{"compound": "orthorhombic W2C", "system": "Ne interstitial defect (Ne_i)", "method": "PBEsol", "binding energy for single-Ne insertion [eV]": -7.53, "excess volume of the cell with one added Ne atom over the pristine cell [Å³]": 10.6, "change in total magnetization of the cell upon insertion of one Ne atom [μB]": 0.00}
{"compound": "cubic Al3Ti", "system": "Ne interstitial defect (Ne_i)", "method": "r2SCAN", "binding energy for single-Ne insertion [eV]": -6.60, "excess volume of the cell with one added Ne atom over the pristine cell [Å³]": 21.3, "change in total magnetization of the cell upon insertion of one Ne atom [μB]": 0.00}
{"compound": "hexagonal tantalum aluminum carbide (Ta3AlC2)", "space_group": "P63/mmc", "system": "Ne interstitial defect (Ne_i)", "method": "r2SCAN", "binding energy for single-Ne insertion [eV]": -5.67, "excess volume of the cell with one added Ne atom over the pristine cell [Å³]": 12.4, "change in total magnetization of the cell upon insertion of one Ne atom [μB]": 0.00}
{"compound": "hexagonal CoCN2", "space_group": "P63/mmc", "system": "Ne interstitial defect (Ne_i)", "method": "r2SCAN", "binding energy for single-Ne insertion [eV]": -2.89, "excess volume of the cell with one added Ne atom over the pristine cell [Å³]": 13.6, "change in total magnetization of the cell upon insertion of one Ne atom [μB]": 0.00}
{"compound": "orthorhombic tantalum gallium carbide (Ta4GaC2)", "space_group": "Cmcm", "system": "Ne interstitial defect (Ne_i)", "method": "r2SCAN", "binding energy for single-Ne insertion [eV]": -6.69, "excess volume of the cell with one added Ne atom over the pristine cell [Å³]": 14.1, "change in total magnetization of the cell upon insertion of one Ne atom [μB]": 0.00}
{"compound": "Zr4N3", "space_group": "C2/m", "system": "interstitial Ne", "method": "r2SCAN", "binding energy for single-Ne insertion [eV]": -5.14, "excess volume of the cell with one added Ne atom over the pristine cell [Å³]": 12.3, "change in total magnetization of the cell upon insertion of one Ne atom [μB]": 0.00}
{"compound": "monoclinic BaAu2Zn3 intermetallic", "space_group": "C2/m", "system": "Ne interstitial defect (Ne_i)", "method": "r2SCAN", "binding energy for single-Ne insertion [eV]": -0.84, "excess volume of the cell with one added Ne atom over the pristine cell [Å³]": 15.8, "change in total magnetization of the cell upon insertion of one Ne atom [μB]": 0.00}
{"compound": "tetragonal yttrium boride (YB4)", "space_group": "P4/mbm", "system": "Ne interstitial defect (Ne_i)", "method": "r2SCAN", "binding energy for single-Ne insertion [eV]": -4.03, "excess volume of the cell with one added Ne atom over the pristine cell [Å³]": 8.6, "change in total magnetization of the cell upon insertion of one Ne atom [μB]": 0.00}
{"compound": "orthorhombic bismuth indium oxide (BiInO4)", "space_group": "Cmmm", "system": "Ne interstitial defect (Ne_i)", "method": "r2SCAN", "binding energy for single-Ne insertion [eV]": -2.16, "excess volume of the cell with one added Ne atom over the pristine cell [Å³]": 5.7, "change in total magnetization of the cell upon insertion of one Ne atom [μB]": 0.00}
{"compound": "monoclinic zirconium titanium nitride (Zr2TiN2)", "space_group": "C2/m", "system": "Ne interstitial defect (Ne_i)", "method": "r2SCAN", "binding energy for single-Ne insertion [eV]": -4.41, "excess volume of the cell with one added Ne atom over the pristine cell [Å³]": 10.1, "change in total magnetization of the cell upon insertion of one Ne atom [μB]": 0.00}
{"compound": "monoclinic BaMg3Ga2 intermetallic", "space_group": "C2/m", "system": "Ne interstitial defect (Ne_i)", "method": "r2SCAN", "binding energy for single-Ne insertion [eV]": -0.99, "excess volume of the cell with one added Ne atom over the pristine cell [Å³]": 13.3, "change in total magnetization of the cell upon insertion of one Ne atom [μB]": 0.00}
{"compound": "Ni5B2", "space_group": "C2/c", "system": "interstitial Ne", "method": "r2SCAN", "binding energy for single-Ne insertion [eV]": -5.91, "excess volume of the cell with one added Ne atom over the pristine cell [Å³]": 14.4, "change in total magnetization of the cell upon insertion of one Ne atom [μB]": 0.00}
{"compound": "ZnGa", "space_group": "Cmcm", "system": "interstitial Ne", "method": "r2SCAN", "remark": "for that concentration alone, with the framework broken", "binding energy for single-Ne insertion [eV]": -1.58}
{"compound": "monoclinic scandium nickel arsenide (ScNi3As2)", "space_group": "C2/m", "system": "Ne interstitial defect (Ne_i)", "method": "r2SCAN", "binding energy for single-Ne insertion [eV]": -3.65, "excess volume of the cell with one added Ne atom over the pristine cell [Å³]": 15.4, "change in total magnetization of the cell upon insertion of one Ne atom [μB]": 0.00}
{"compound": "cubic copper gallium oxide (CuGa5O8)", "space_group": "F-43m", "system": "Ne interstitial defect (Ne_i)", "method": "r2SCAN", "remark": "with the framework broken", "binding energy for single-Ne insertion [eV]": -2.71}
{"compound": "LaMgGeSi", "space_group": "I41/amd", "system": "interstitial Ne", "method": "r2SCAN", "binding energy for single-Ne insertion [eV]": -2.13, "excess volume of the cell with one added Ne atom over the pristine cell [Å³]": 10.3, "change in total magnetization of the cell upon insertion of one Ne atom [μB]": 0.00}
{"compound": "Co9Si4B2", "space_group": "I-42m", "system": "interstitial Ne", "method": "r2SCAN", "remark": "with the framework broken", "binding energy for single-Ne insertion [eV]": -4.66}
{"compound": "Hf2Al3C4", "space_group": "P63/mmc", "system": "interstitial Ne", "method": "r2SCAN", "binding energy for single-Ne insertion [eV]": -4.79, "excess volume of the cell with one added Ne atom over the pristine cell [Å³]": 9.2, "change in total magnetization of the cell upon insertion of one Ne atom [μB]": 0.00}
{"compound": "rutile TiO2", "system": "Ne interstitial defect (Ne_i)", "method": "r2SCAN", "binding energy for single-Ne insertion [eV]": -3.56, "excess volume of the cell with one added Ne atom over the pristine cell [Å³]": 16.3, "change in total magnetization of the cell upon insertion of one Ne atom [μB]": 0.00}